Pt5Cu2Al (Pbam) | DFT (r2SCAN) | field gradient Vzz (Cu): 0.96 ×10²¹ V/m² | field gradient's asymmetry (Cu): 0.65 | quadrupole coupling size (Cu): 5.12 MHz | highest NQR line (Cu): 2.74 MHz | field gradient Vzz (Al): 1.62 ×10²¹ V/m² | field gradient's asymmetry (Al): 0.73
V3Nb3Sb2 (R32, rhombohedral) | DFT (r2SCAN) | field gradient Vzz (Nb): 1.82 ×10²¹ V/m² | field gradient's asymmetry (Nb): 0.53 | quadrupole coupling size (Nb): 14.1 MHz | highest NQR line (Nb): 2.29 MHz | field gradient Vzz (V): -2.03 ×10²¹ V/m² | field gradient's asymmetry (V): 0.16
C12H13CdNO6S2 (P21) | r²SCAN+rVV10 | field gradient Vzz (N): -10.4 ×10²¹ V/m² | field gradient's asymmetry (N): 0.22 | quadrupole coupling size (N): 5.12 MHz | highest NQR line (N): 4.13 MHz | field gradient Vzz (Cd): 6.72 ×10²¹ V/m² | field gradient's asymmetry (Cd): 0.23
Ba4SrNb3O12 (Im-3m) | DFT (r2SCAN) | field gradient Vzz (Ba): 4.27 ×10²¹ V/m² | field gradient's asymmetry (Ba): 0.00 | quadrupole coupling size (Ba): 24.3 MHz | highest NQR line (Ba): 12.2 MHz | field gradient Vzz (Sr): 0.00 ×10²¹ V/m² | field gradient Vzz (Nb): -26.3 ×10²¹ V/m²